formation of ScBr₂* and Br* from ScBr₃* on the Al/Sc-terminated Al₃Sc(111) slab with H preadsorbed at an areal density of 10.3 nm⁻², 1.16 nm² cell by r²SCAN+rVV10//rev-vdW-DF2 (remark: the same calculation in rev-vdW-DF2 missed its lab check on clean surfaces' barriers; the barrier may be too high, as the path starts above the reactants' lowest state; no saddle was found on the path) => peak energy of the proposed reaction pathway with respect to the adsorbed reactant 1.11 eV, barrier along the proposed path, relative to the gas-phase reactant -1.56 eV, change in energy of the proposed path's highest point on going from the clean to the covered surface, both measured from the gas 0.93 eV
Ge(100)-(2×1), with one Br on each dimer atom, etch step (*Ge)GeBr3 + HBr(g) → *GeH + GeBr4(g) (HBr breaking the last Ge-Ge back bond; once the site has reacted with 2 Br2), 1.28 nm² cell by r²SCAN+rVV10 (remark: includes the strain of a crowded layer; may include the relief of strain in an etched pit; other bonds change too) => equilibrium length of the product's new Ge-H bond 1.52 Å
product complex of the gas-phase ligand exchange Ru(C2H5)Cp(CO)2 + BCl3 → RuCpCl(CO)2 + BCl2CH2CH3, singlet by r²SCAN-D4//ωB97X-D3(BJ) (remark: not checked against measurements) => relative enthalpy ΔH at 298 K (isolated reactants taken as zero) -51.6 kJ/mol
cubic Y2O3 (space group Ia-3), Ge on Y's site next to Si on Y's site, charge +2, C1 symmetry, further mode above the host's phonon bands: the 2nd highest of 3, largest on an O with 1 Ge, 2 Y and 3 O as neighbours by r2SCAN => vibrational frequency in the harmonic approximation 662 cm-1
Be-alloyed rock-salt MgO containing 8 Be in place of Mg per 16 formula units, lowest arrangement found, stress-free, space group I41/a, pseudocubic axes a ≤ b ≤ c by r²SCAN+rVV10 (remark: this method missed its lab check; the rock-salt cell is probably only metastable; the rock-salt cell is far from its ideal form) => ω_soft (E ∥ a) 126 cm-1, polar soft-mode frequency ωSM along b 259 cm-1, soft-mode wavenumber along c 259 cm-1, soft-mode fraction of the ionic dielectric tensor component ε_ion,aa 0.30, soft-mode fraction of the ionic dielectric tensor component ε_ion,bb 0.21, soft-mode share of the c-axis lattice permittivity 0.21
single Re atom on suspended single-layer 1T-PtS₂ with one V_S in the top face by rev-vdW-DF2 on r²SCAN+rVV10 geometries (remark: the same calculation in r2SCAN+rVV10 missed its lab check; a lower state that displaces an atom of the sheet isn't counted; a site away from the opening is lower) => E_bind at the most favourable binding site, free-atom reference, positive when bound 4.70 eV
amorphous Ga-Zn oxide (Ga:Zn = 1:5), Zn atom (bonded to 4 O at 1.94 to 2.08 Å), defect-free, quenched sample 4 by LAK on r²SCAN geometries (remark: such values missed their lab check; a learned potential made the glass) => electric quadrupole interaction constant C_Q(⁶⁷Zn) 22.7 MHz
reaction of the F⁻ anion with SiH₂(GeH₃)–GeH₃ (model compound for SiGe) that cleaves the Si–Ge linkage in water, 2 further explicit waters, etchant at 1 mol/L, associative path by LC-ωPBE-D3(BJ)/SMD//B3LYP-D4 (remark: this method missed its lab check; no saddle was found, so a constrained structure stands in for it; in ωB97M-V/SMD it lies below a neighboring minimum, so is no barrier from that side) => ΔG‡(TS2) with respect to the separated reactants for Si–Ge bond scission at 25 °C 77.0 kJ/mol
α-cristobalite SiO₂(101) surface with 4.9 single silanol groups per nm², band of the Si-O stretch of OH bonded to Si (mixed with the motion of the slab's own bonds; the higher in wavenumber of 2 such; one mode per cell) at the reacting site before the step O-HfCl3* + H2O → O-HfCl2(OH)* + HCl (earlier: HfCl4 binds at O-H and loses Cl as HCl), 1.6 nm² cell by r²SCAN+rVV10 => mean length of the bonds involved in the stretch 1.612 Å, longitudinal interatomic force constant (Cartesian IFC) of the bond 29.6 eV/Å², participation of the named motion in the band 76 %
clean Pt(111) surface, O atom (in O2; bonded to O, and to 2 Pt of the surface) of reacted O3 (split into O2 (on Pt) and O (on Pt)), coverage 0.94 per nm² by r²SCAN ΔSCF on r²SCAN+rVV10 geometries (remark: other products may be lower) => BE(O 1s) relative to the Fermi edge with single-line experimental calibration 531.30 eV
Ru(0001)-p(2×2)-O (θ = 1/4, hcp sites), Hf atom (in C13H17HfO; bonded to O and 10 C, and to O of the surface) of reacted Hf(MeCp)2Me(OMe) (split into C13H17HfO (on O) and CH3 (on Ru)), coverage 0.57 per nm² by RPBE ΔSCF on r²SCAN+rVV10 geometries (remark: not checked against measurements; other products may be lower; less sure for a transition metal in a compound) => core-level Hf 4f7/2 binding-energy shift (relative to Hf bonded to O and 11 C in gaseous Hf(MeCp)2Me(OMe), after adding the adsorbate-free surface's work function) 0.36 eV
bare Ni(111) surface, ordered monolayer of the alkyne C12H5F17 (R-C≡CH → RCC* + ½ H2, R = 1H,1H,2H,2H-perfluorodecyl), 3.21 molecules per nm², 1 per cell by rev-vdW-DF2 (remark: not checked against measurements; uncertain by about 0.2 μB) => ΔM_spin of the FM slab upon adsorption -1.3 μB per molecule
NH₂/OH/NH-terminated a-Si₂N₂O (1.7, 3.4 and 3.4 groups/nm², respectively), etch step (*N)(*O)2Si(NH2) + H2O(g) → (*O)2Si(NH2)(OH) + *NH (H2O breaking the Si-N back bond), at the Si that starts bonded to O at 1.63, O at 1.64, N at 1.71 and N at 1.72 Å, whose 1.72 Å bond breaks, 1.18 nm² cell by HSE06-D3(BJ)//r²SCAN+rVV10 (remark: not checked against measurements; one patch of a glass that a learned potential made; one site of one small amorphous model; the surface is metastable, as it has a lower form) => pre-reaction adsorption energy (negative = favorable) -0.87 eV, net energy change from non-interacting reactants to product at the preferred site among those tested -0.08 eV
amorphous Si₄₄O₆₆ (SiOₓ, x = 1.5), reaction Si-O + HCl → Si-Cl + H-O of one molecule with one Si-O bond, at one 1.63 Å bond picked as typical, with the attacked Si bonded to 4 O, and the leaving O to 2 Si at an angle of 156° to the bond by r²SCAN on r²SCAN+rVV10 geometries (remark: the same calculation in r2SCAN+rVV10 missed its lab check on reaction energies; the glass is a bond-switching model) => energy of reaction from the separated gas molecule and glass, negative when energetically favored 1.15 eV
F-43m 3C-SiC with Mn impurities filling 3.12% of the Si sites (N_Mn = 1.5×10²¹ cm⁻³), periodic array of neutral dopants, at the undoped r2SCAN lattice, no spin-orbit coupling by HSE06 on r²SCAN geometries (remark: not checked against measurements; one dopant per cell can't show mixed charge states) => number of free charge carriers in the host bands per impurity atom 0.00
rhombohedral Bi₂Te₃, germanium substituting for tellurium, on the 6c site with 3 Bi + 2 Te neighbours at a mean 3.36 Å by r²SCAN+rVV10 with HSE06 band edges (remark: this method missed its lab check on levels) => zero-phonon line energy E_ZPL for capture of an electron by the defect with charge +4 0.47 eV
2H-MoS₂ (space group #194), oxygen-tungsten pair (O_S–W_Mo), 2H polytype, at the measured lattice, charge 0, atom: Mo with 1 O at 2.08 Å and 5 S at 2.39 to 2.41 Å, 2.1 Å from the defect by HSE06 ΔSCF on r²SCAN geometries (remark: such values missed their lab check, which had only other elements) => Mo 3d core-electron binding energy shift (ΔCEBE) relative to the pristine lattice 0.23 eV
the reaction CoCp(CO)2(g) + 5 NH3(g) → Co(s) + 5 HCN(g) + 2 CO(g) + 15/2 H2(g) by RPBE//rev-vdW-DF2 (remark: this method missed its lab check, putting depositions too far uphill) => E_elec(products) − E_elec(reactants) 10.99 eV, reaction free energy at 200 °C with each gas at 1 bar 3.62 eV, reaction free energy at 300 °C with each gas at 1 bar 2.47 eV, reaction free energy at 400 °C with each gas at 1 bar 1.30 eV
Si₂H₆(ads) → SiH₃SiH₂(ads) + H(ads) on Si-terminated TaSi₂(10-12), CH₃O-precovered at 7.9 nm⁻², 1.53 nm² cell by harmonic transition-state theory on RPBE//rev-vdW-DF2 (remark: the surface itself rearranges; the layer rearranges into a lower form than its reference; an adsorbed state may be short-lived; it may split as it lands; the layer has a lower arrangement that the search missed; counts from the reactant's rearranged layer; the top may be too high, as its layer is in a higher form than the reactant's; the search may have missed a lower arrangement of the layer; may include a further rebuilding of the surface; the barrier may be far too high, as the top wasn't joined to the reactant; no saddle, as the path falls straight to the products; the reactant is unbound in this method, so this means little) => decadic logarithm of the forward rate coefficient in s⁻¹ at 200 °C -1.6, decadic logarithm of the forward rate coefficient in s⁻¹ at 300 °C 0.4, decadic logarithm of the forward rate coefficient in s⁻¹ at 400 °C 1.8
Br-doped In₂O₃ (Ia-3, 9.5×10²⁰ cm⁻³, 2.08% of O sites substituted), periodic array of neutral dopants, at the undoped r2SCAN lattice, site symmetry 1 by r2SCAN (remark: not checked against measurements) => ⟨dNN⟩ around Br 2.583 Å, minimum nearest-neighbor bond length d_min of Br 2.467 Å, largest first-shell Br–neighbor separation 2.712 Å, off-centre displacement of bromine 0.39 Å, mean undoped-host bond length at the substitution site 2.188 Å
indium zinc oxide (amorphous, 1 In per 3 Zn), In atom (bonded to 6 O; 2.73 Å from the defect) at an O vacancy holding two H (charge +2; as one H on metal and a hydroxyl; the missing O was bonded to 1 In and 3 Zn; nearest metals In at 1.9 Å, Zn at 2.2 Å, Zn at 2.2 Å, Zn at 2.3 Å and In at 3.3 Å) by r2SCAN (remark: such values missed their lab check, which had only other elements; a learned potential made the glass) => ¹¹⁵In C_Q -182 MHz, asymmetry parameter η of the electric field gradient tensor 0.39
gallium zinc oxide (amorphous, 1 Ga per 1 Zn), O atom (neighbours Ga at 1.81 Å (which has 4 O), Ga at 1.82 Å (4 O), Zn at 2.10 Å (4 O); 2.58 Å from the defect) at interstitial H (charge -1; as H on metal; nearest metals Zn at 1.7 Å, Zn at 1.7 Å, Ga at 3.1 Å, Ga at 3.2 Å and Ga at 3.4 Å) by HSE06 on r²SCAN geometries (remark: such values missed their lab check; a learned potential made the glass; usually not the lowest form at this charge) => electric quadrupole coupling constant C_Q of the O-17 nucleus 5.84 MHz, asymmetry parameter η of the electric field gradient tensor 0.20
the reaction Ni(CH3N(CH3)CH2CHN(CH3)CH3)Cl2* → NiCl2* + CH3N(CH3)CH2CHN(CH3)CH3* on Ni-terminated δ-Ni2Si(100) (axes b < a < c) by harmonic transition-state theory on optB88-vdW//rev-vdW-DF2 (remark: the same calculation in rev-vdW-DF2 missed its lab check on barriers) => decadic logarithm of the forward rate coefficient in s⁻¹ at 200 °C 12.4, decadic logarithm of the forward rate coefficient in s⁻¹ at 300 °C 12.4, decadic logarithm of the forward rate coefficient in s⁻¹ at 400 °C 12.5, log10 of the reverse reaction rate per site in s⁻¹ at unit coverages and 300 °C 9.2
GaAs(100)-(2×2), ending in As-S pairs, recoil ejection of S from the surface, kick along the outward normal to the S atom, which has 2 S-Ga and 1 S-As bonds to the surface and lies 0.35 Å below the highest atom, 1.28 nm² cell at 0 K by r2SCAN => ⟨d(S-Ga)⟩ to the surface before the kick 2.44 Å, bond length d_S–As to the substrate before the impulse 2.36 Å, q(S) of the kicked atom (Bader partitioning, before recoil) -0.76 e, average QTAIM charge of the As atoms directly bonded to it before the impulse -0.10 e, average QTAIM charge of the Ga atoms directly bonded to it before the impulse 0.77 e
bare In₀.₅Ga₀.₅As (110) substrate, surface Ga atom (bonded to 3 As, and to O of the adsorbate; 2.6 Å below the adsorbate-free surface's top heavy atom) beside intact adsorbed O2, coverage 0.69 per nm² by PBEsol ΔSCF on r²SCAN+rVV10 geometries (remark: its lab check passed, but had no case like this; the alloy is an ordered stand-in; its calibration, in a metal, may not carry over; a bond of the surface opens) => Ga 2p3/2 binding energy (referenced to the vacuum level of the adsorbate-free surface, calibrated to one measured line) 1121.72 eV
indium zinc oxide (amorphous, 1 In per 5 Zn), Zn atom (bonded to 4 O at 1.96 to 2.01 Å), defect-free, quenched sample 6 by r²SCAN with semicore states (remark: such values missed their lab check; a learned potential made the glass) => electric quadrupole interaction constant C_Q(⁶⁷Zn) 14.7 MHz
MgO (space group Fm-3m), Cr on Mg's site, charge +1, spin 3/2, about Oh symmetry, nucleus: Cr with 6 O at 2.02 Å, part of the defect and with the most spin by PBEsol on HSE06 geometries => local spin population from Voronoi analysis 2.756 electrons
gallium zinc oxide (amorphous, 5 Ga per 1 Zn), O atom (bonded to 2 Ga and 1 Zn at 1.80 to 2.15 Å), defect-free, quenched sample 7 by LAK on r²SCAN geometries (remark: such values missed their lab check; a learned potential made the glass) => electric quadrupole coupling constant C_Q of the O-17 nucleus -4.44 MHz
the aqueous cleavage of the Sc-N bond of Sc(OH)F(H2O)-NHSc(OH)2(H2O) (a cluster model of ScN) by acid hydrolysis with H3O⁺, 3 further explicit waters, etchant at 1 mol/L, hydrolysis by r²SCAN-D4/SMD//B3LYP-D4 (remark: this method missed its lab check; the change with temperature is unreliable; the metal has fewer neighbors than in many solids, so may react far more easily than its film; the metal may hold too few waters; ωB97M-V's barriers on metals are below measured ones; forms with a further bridge, which can be much lower, were left out) => decadic logarithm of the Eyring–Polanyi rate per bond in s⁻¹ at 80 °C with etchant at 1 mol dm⁻³ 5.3, decadic logarithm of the Eyring–Polanyi rate per bond in s⁻¹ at 160 °C with etchant at 1 mol dm⁻³ 6.6
AlN (wurtzite), Zn content 16.7% and Ti content 16.7% of cation sites, (0001) film at +1% biaxial strain, one quasi-random Al32Zn8Ti8N48 cell, uniform polarization reversal through the layered hexagonal structure by r2SCAN (remark: not checked against measurements) => ferroelectric switching energy barrier 269.1 meV per formula unit, energy difference between the reversed and initial states at fixed dopant positions -2.2 meV per formula unit, half the switched polarization along c 123.8 μC/cm²
4H-SiC (space group P63mc), F on C's site next to Si on C's site, in its lowest form at each charge by HSE06 (remark: not checked against measurements) => formation energy relative to the unstrained crystal at -1.5% hydrostatic volume strain, charge +1, Fermi energy at the valence band edge 400 meV, formation energy relative to the unstrained crystal at +1.5% hydrostatic volume strain, charge +1, Fermi energy at the valence band edge -394 meV, E_form(ε_biax = -2%) − E_form(ε_biax = 0), (001) plane, q = +1, EF = EV 852 meV, E_form(ε_biax = +2%) − E_form(ε_biax = 0), (001) plane, q = +1, EF = EV -754 meV, formation energy at -1% strain under [100] uniaxial stress relative to the unstrained crystal, charge state +1, energetically most favourable orientation, Fermi level at the valence band maximum 53 meV, formation energy at +1% strain under [100] uniaxial stress relative to the unstrained crystal, charge state +1, energetically most favourable orientation, Fermi level at the valence band maximum -232 meV
gallium zinc oxide (amorphous, 2 Ga per 1 Zn), Ga atom (bonded to 4 O; 3.06 Å from the defect) at interstitial H (charge -1; as H on metal; nearest metals Ga at 1.7 Å, Ga at 1.8 Å, Zn at 2.7 Å, Zn at 3.0 Å and Ga at 3.1 Å) by r2SCAN (remark: not checked against measurements; a learned potential made the glass; usually not the lowest form at this charge; without the cell's charged background, about 0.2 eV higher per unit of positive charge; with the core hole its sign may differ) => Ga 1s binding energy shift in the initial-state approximation, relative to the Ga mean in the pristine film -0.34 eV, initial-state chemical shift of the Ga 1s XPS binding energy from the same atom's defect-free value -0.03 eV